{"formula": "W2C (ditungsten carbide)", "sg": "P-31m", "case": "Ta diffusing by the vacancy mechanism, substituting for W, as a complex with a vacant W site", "xc": "r²SCAN", "remark": "not checked against measurements; activation energies built on it missed their lab check", "migration barrier Em (∥ [001]) [eV]": 3.07, "upper bound on the 3D migration barrier [eV]": 3.13, "highest saddle-point energy for solute jumps, relative to the most stable solute–vacancy pair [eV]": 2.55}
{"formula": "CuAl2 (copper dialuminide)", "sg": "I4/mcm", "case": "Cd diffusing by the vacancy mechanism, substituting for Al, as a complex with a vacant Al site", "xc": "RPBE on r2SCAN geometries", "remark": "not checked against measurements; an upper bound; activation energies built on it missed their lab check", "migration barrier Em (∥ [001]) [eV]": 0.93, "upper bound on Em for in-plane migration in (110) [eV]": 0.97, "upper bound on the 3D migration barrier [eV]": 1.20, "highest saddle-point energy for solute jumps, relative to the most stable solute–vacancy pair [eV]": 0.82}
{"formula": "WC (tungsten carbide)", "sg": "P-6m2", "case": "Ir diffusing by the vacancy mechanism, substituting for C, as a complex with a vacant C site", "xc": "optB86b-vdW on r2SCAN geometries", "remark": "not checked against measurements; activation energies built on it missed their lab check", "activation energy for migration within the (001) plane [eV]": 3.95, "upper bound on the 3D migration barrier [eV]": 4.98, "highest saddle-point energy for solute jumps, relative to the most stable solute–vacancy pair [eV]": 3.95}
{"formula": "VN (vanadium nitride)", "sg": "P-6m2", "case": "Rh diffusing by the vacancy mechanism, substituting for N, as a complex with a vacant N site", "xc": "PBEsol on r2SCAN geometries", "remark": "not checked against measurements; an upper bound; activation energies built on it missed their lab check", "activation energy for migration within the (001) plane [eV]": 3.80, "upper bound on the 3D migration barrier [eV]": 4.03}
{"formula": "WN (tungsten mononitride)", "sg": "Pm-3m", "case": "interstitial Sb diffusion", "xc": "PBEsol on r2SCAN geometries", "remark": "not checked against measurements", "3D migration barrier [eV]": 4.85, "dissolution energy of Sb at the rate-limiting saddle point (reference: bulk antimony) [eV]": 9.99, "true interstitial energy above the ground-state configuration on a host lattice site [eV]": 0.87, "activation energy for migration as a true interstitial, with no stop on a host atom's site [eV]": 3.99}
{"formula": "NbC (niobium carbide)", "sg": "Fm-3m", "case": "Au diffusing by the vacancy mechanism, substituting for Nb, as a complex with a vacant Nb site", "xc": "RPBE on r2SCAN geometries", "remark": "not checked against measurements; the ideal crystal is unstable in this method; an upper bound; activation energies built on it missed their lab check", "3D migration barrier [eV]": 3.37}
{"formula": "TiSi (titanium monosilicide)", "sg": "Pnma", "case": "La diffusing by the vacancy mechanism, replacing silicon, paired with a silicon vacancy, with b < c < a", "xc": "r²SCAN", "remark": "not checked against measurements; activation energies built on it missed their lab check", "migration barrier Em (∥ [010]) [eV]": 3.02, "upper bound on Em for in-plane migration in (100) [eV]": 4.76, "upper bound on the 3D migration barrier [eV]": 4.86, "highest saddle-point energy for solute jumps, relative to the most stable solute–vacancy pair [eV]": 3.02}
{"formula": "RhSi (rhodium silicide)", "sg": "Pnma", "case": "interstitial W diffusion, b is the shortest and c the longest lattice vector", "xc": "optB86b-vdW on r2SCAN geometries", "remark": "not checked against measurements", "migration barrier Em (∥ [010]) [eV]": 1.01, "activation energy for migration within the (100) plane [eV]": 1.36, "3D migration barrier [eV]": 1.40, "dissolution energy of W at the rate-limiting saddle point (reference: bulk tungsten) [eV]": 5.43, "true interstitial energy above the ground-state configuration on a host lattice site [eV]": 0.44, "activation energy for migration as a true interstitial, with no stop on a host atom's site [eV]": 0.56}
{"formula": "ZrC", "sg": "Fm-3m", "case": "Co migration by the interstitial mechanism", "xc": "r²SCAN", "remark": "not checked against measurements", "3D migration barrier [eV]": 0.83, "dissolution energy of Co at the rate-limiting saddle point (reference: bulk cobalt) [eV]": 5.89}
{"formula": "RuSi", "sg": "Pm-3m", "case": "Mn migration by the interstitial mechanism", "xc": "PBEsol on r2SCAN geometries", "remark": "not checked against measurements", "3D migration barrier [eV]": 0.16, "dissolution energy of Mn at the rate-limiting saddle point (reference: bulk manganese) [eV]": 6.25, "true interstitial energy above the ground-state configuration on a host lattice site [eV]": 0.00, "activation energy for migration as a true interstitial, with no stop on a host atom's site [eV]": 0.16}
{"formula": "TiSi2 (titanium disilicide)", "sg": "Cmcm", "case": "interstitial Ir diffusion, cell edges ordered a < c < b", "xc": "optB86b-vdW on r2SCAN geometries", "remark": "not checked against measurements", "activation energy for migration within the (010) plane [eV]": 3.12, "upper bound on the 3D migration barrier [eV]": 4.05, "dissolution energy of Ir at the rate-limiting saddle point (reference: bulk iridium) [eV]": 3.95}
{"formula": "Ti2CN", "sg": "I41/amd", "case": "Ni diffusing by the vacancy mechanism, ordered compound, not a random alloy, X_Ti–V_Ti pair (X = migrating atom)", "xc": "PBEsol on r2SCAN geometries", "remark": "not checked against measurements; activation energies built on it missed their lab check", "migration barrier Em (∥ [010]) [eV]": 3.41, "upper bound on the 3D migration barrier [eV]": 3.41, "highest saddle-point energy for solute jumps, relative to the most stable solute–vacancy pair [eV]": 1.13}